- IrSi2 (Pnnm): PET-OMat-S (machine-learned potential) mean atomic volume 16 A^3/atom